First-principles data

GFN1-xTB (tight binding) run on SnSi2Ge3 in #44, -3% uniaxial strain along [010], other dimensions held finished: energy relative to the unstrained cell = 9.224 meV/atom, uniaxial stress, positive in tension = -4.133 GPa
vdW-DF-cx run on Ga4SbN3 in #215 finished: volume = 16 Å³/atom
LDA run on Ti3Ta3Al2C4 in P-3m1 finished: density of states within about 0.4 eV of the Fermi level = 0.313 states/eV per atom
PBEsol run on LaIrSi3 in I4mm finished: density of states within about 0.2 eV of the Fermi level = 0.323 states/eV per atom
LDA run on HfSi4CGe4 in #160 finished: formation energy = 0.3 eV/atom
PBEsol run on TlGaPAs in Pmm2, -0.75% biaxial strain in the (001) plane finished: lowest optical phonon at the zone centre (negative if imaginary) = 47.35 cm⁻¹
PBEsol run on magnesium scandium selenide in #227, on the lattice of MgSc2S4 finished: mean distance to the nearest neighbour = 2.451 Å, mean distance from the Se site to its 4 nearest neighbours = 2.536 Å
rev-vdW-DF2 run on GeSn2C3 in P3m1 finished: formation energy = 0.8 eV/atom
revPBE run on PbSrTi2O6 in #38 (remark: doubtful) finished: hole mass (harmonic mean over directions) = 1.436 m_e
PBE run on Ta3W2C5 in #12, -3% biaxial strain in the (001) plane finished: density of states within about 0.2 eV of the Fermi level = 0.352 states/eV per atom
PBEsol run on SRO in #140, +1.2% uniaxial strain along [100] finished: net magnetic moment = 0.3 μB/atom; vs measured: unstrained SrRuO3 (perovskite): saturation moment per atom = 0.32 μB (approximate, ground state)
PBEsol run on CsLaMoO5 in #129 (remark: doubtful) finished: mean electron effective mass = 9.11 m_e